Simulation summary

1. NaKSe3 [Cmc2_1]: r2SCAN mass that the first step gives off as Se 13.2 %
2. Ga3Cu3SiSe8 [P-4]: r2SCAN mass that the first step gives off as Se 14.9 %